tetragonal intermetallic VWSn (No. 139); DFT (PBEsol); min. optical phonon freq. at Γ (imag. as negative) 59.94 cm⁻¹
tetragonal intermetallic Ta4VMo (No. 123); PET-MAD-S 1.6 (machine-learned potential); min. optical phonon freq. at Γ (imag. as negative) 67.13 cm⁻¹
MnFe2Ni (P-6m2); PET-OMat-S (machine-learned potential); min. optical phonon freq. at Γ (imag. as negative) 122.4 cm⁻¹
rhombohedral intermetallic IrCo3Ni (No. 160); DFT (PBEsol); min. optical phonon freq. at Γ (imag. as negative) 77.45 cm⁻¹
trigonal Al4P2AsSb (No. 156); DFT (PBEsol); min. optical phonon freq. at Γ (imag. as negative) 46.76 cm⁻¹
tetragonal intermetallic TaNb2Al (No. 123); PET-MAD-S 1.6 (machine-learned potential); min. optical phonon freq. at Γ (imag. as negative) 137.2 cm⁻¹
monoclinic intermetallic CoNi2 (No. 15); DFT (PBEsol); min. optical phonon freq. at Γ (imag. as negative) 145.6 cm⁻¹
trigonal intermetallic RuRhCoAl (No. 156); DFT (PBEsol); min. optical phonon freq. at Γ (imag. as negative) 93.56 cm⁻¹
monoclinic intermetallic Mg8In3 (No. 12); PET-OMat-S (machine-learned potential); min. optical phonon freq. at Γ (imag. as negative) 42.64 cm⁻¹
V2CS (R-3m); DFT (PBEsol); min. optical phonon freq. at Γ (imag. as negative) 200.1 cm⁻¹
tetragonal HfZrCN (No. 119); PET-OMat-S (machine-learned potential); min. optical phonon freq. at Γ (imag. as negative) 154.3 cm⁻¹
tetragonal Cs2CuBrCl6 (No. 139); PET-OMAD-S (machine-learned potential); min. optical phonon freq. at Γ (imag. as negative) 30.78 cm⁻¹
hexagonal intermetallic Zr6VGa2 (No. 189); DFT (PBEsol); min. optical phonon freq. at Γ (imag. as negative) 78.43 cm⁻¹
ScHfIrPd (F-43m); DFT (PBEsol); min. optical phonon freq. at Γ (imag. as negative) 92.06 cm⁻¹
tetragonal intermetallic VCo8 (No. 139); DFT (PBEsol) (remark: doubtful); min. optical phonon freq. at Γ (imag. as negative) 176.3 cm⁻¹
trigonal vanadium cobalt nickel silicide (V3CoNi2Si3) (No. 156); MACE-MPA-0 (machine-learned potential); min. optical phonon freq. at Γ (imag. as negative) 66.16 cm⁻¹
rhombohedral intermetallic Sc4Ir3 (No. 166); DFT (PBEsol); min. optical phonon freq. at Γ (imag. as negative) 85.95 cm⁻¹
orthorhombic MgZn2S2Se (No. 44); PET-OMat-S (machine-learned potential); min. optical phonon freq. at Γ (imag. as negative) 71.19 cm⁻¹
monoclinic copper manganese bismuth selenide (CuMnBiSe3) (No. 11); DFT (PBEsol) (remark: not the ground state); min. optical phonon freq. at Γ (imag. as negative) 24.18 cm⁻¹
Ti2TaNbC4 (P4mm); MACE-MPA-0 (machine-learned potential); min. optical phonon freq. at Γ (imag. as negative) 132.0 cm⁻¹
monoclinic hafnium nickel silicide (Hf2NiSi2) (No. 12); SevenNet-0 (machine-learned potential); min. optical phonon freq. at Γ (imag. as negative) 66.94 cm⁻¹
orthorhombic molybdenum palladium germanide (MoPd2Ge3) (No. 26); PET-OMat-S (machine-learned potential); min. optical phonon freq. at Γ (imag. as negative) 81.61 cm⁻¹
La2Pd2Au3 (C2/m); DFT (PBEsol); min. optical phonon freq. at Γ (imag. as negative) 56.36 cm⁻¹
CaZnP (C2/m); N12; min. optical phonon freq. at Γ (imag. as negative) 127.7 cm⁻¹
trigonal intermetallic Nb4V2Mo3 (No. 164); DFT (PBEsol); min. optical phonon freq. at Γ (imag. as negative) 117.3 cm⁻¹
Co2Ni3Cu2 (I4mm); DFT (PBEsol); min. optical phonon freq. at Γ (imag. as negative) 93.35 cm⁻¹
orthorhombic Cd2Zn3S2Se3 (No. 44); PET-OMAD-S+D3(BJ) (machine-learned potential); min. optical phonon freq. at Γ (imag. as negative) 30.64 cm⁻¹
monoclinic Bi3SbTe2 (No. 15); DFT (PBEsol); min. optical phonon freq. at Γ (imag. as negative) 30.68 cm⁻¹
hexagonal hafnium nickel germanide (HfNi6Ge6) (No. 191); PET-OMat-S (machine-learned potential); min. optical phonon freq. at Γ (imag. as negative) -67.10 cm⁻¹
monoclinic potassium iridium oxide (K2IrO4) (No. 12); SevenNet-0 (machine-learned potential); min. optical phonon freq. at Γ (imag. as negative) 43.39 cm⁻¹
trigonal intermetallic Co3AuSn2 (No. 164); MACE-MPA-0 (machine-learned potential); min. optical phonon freq. at Γ (imag. as negative) 89.46 cm⁻¹
monoclinic Pd7InSb2As2 (No. 12); PET-OMAD-S (machine-learned potential); min. optical phonon freq. at Γ (imag. as negative) 29.24 cm⁻¹